Computed values

| Compound | Symmetry | System | Theory | Remark | Result |
|---|---|---|---|---|---|
| RbMnCl2Br | I4/mcm | neutral Br vacancy, 30-atom cell | optB88-vdW | doubtful | net spin moment of the cell 0.000 μB; largest spin moment on one atom 4.344 μB |
| orthorhombic zinc tin nitride | Pna2_1 | - | r2SCAN | - | hole mass (harmonic mean over directions) 0.235 m_e |
| TiV7 | R-3m | neutral vanadium vacancy defect (next to 1 Ti and 13 V), 32-site supercell | HSE06 | - | density of states within about 0.4 eV of the Fermi level 1.056 states/eV per atom |
| layered perovskite distrontium titanate | - | - | HISS | - | calculated smallest direct gap 4.503 eV |
| strontium nitride fluoride (Sr2NF) | Fd-3m | (0 0 1)-oriented surface, slab thickness = 7.9 Å | PBEsol | - | surface energy 0.52 J/m2 |
| digallium pentatelluride (Ga2Te5) | C2/m | - | PET-OMAD-S+D3(BJ) (machine-learned potential) | - | shear modulus (Hill average) 20.93 GPa; Young's modulus (Hill average) 52.19 GPa; highest zone-centre vibration of the computed cell 241.3 cm⁻¹; Poisson's ratio (Hill average) 0.247 |
| HfZrGe2 | Pmc21 | (010) surface, 5.3 Å film | r²SCAN+D3(BJ) | - | surface energy 2.44 J/m2 |
| Fe2CoB2(1 0 1) slab | P4/mbm | slab thickness = 7.6 Å | PBEsol | - | net moment 0.86 μB/atom |
| Cs2SnCl4Br2(1 0 0) slab | I4/mmm | slab thickness = 11.3 Å | PBEsol | - | ionization energy 6.90 eV |
| AgP2BiSe6 | R-3 | two-dimensional structure, 2-layer | r²SCAN+D3(BJ) | - | cleavage energy 0.30 J/m2 |
| Y4Ag2InGa | R-3m | neutral Y vacancy defect (14-fold site), 32 atoms per supercell, pure elements as reference | r2SCAN | - | defect formation energy 1.93 eV |
| VAl12 | Im-3 | Ge-on-Al substitution, 1 out of 24 | HSE12s+SOC | - | density of states within about 0.4 eV of the Fermi level 0.362 states/eV per atom |